First-principles data

## CaTiRhAgBi<sub>3</sub> (Pmm2)
r2SCAN results
formation energy: -0.48 eV per atom

## HoCdMnScO<sub>6</sub> (P4/nmm)
r2SCAN+U results
formation energy: -2.63 eV per atom

## ScAlSiO<sub>5</sub> (P-1)
r2SCAN results
formation energy: -3.35 eV per atom

## ZnAu3GaSe4 (P2/m)
r2SCAN+rVV10 results
formation energy: -0.36 eV per atom

## In<sub>2</sub>V<sub>2</sub>Te<sub>5</sub> (P3m1)
r2SCAN+rVV10 results
formation energy: -0.43 eV per atom

## BeMoO<sub>3</sub> (P2<sub>1</sub>)
r2SCAN results
formation energy: -2.42 eV per atom

## CsCl-type ThSb
r2SCAN results
formation energy: -0.93 eV per atom

## Fe<sub>9</sub>Co<sub>4</sub> (I4/m)
r2SCAN results
formation energy: -0.15 eV per atom

## Sr3RhO5 (P-1)
r2SCAN results
formation energy: -2.38 eV per atom

## RuTeS (R-3)
r2SCAN+rVV10 results
formation energy: -0.43 eV per atom

## Ti2GeO2 (Immm)
r2SCAN results
formation energy: -2.13 eV per atom

## Re4OsC (Pmm2)
r2SCAN results
formation energy: -0.06 eV per atom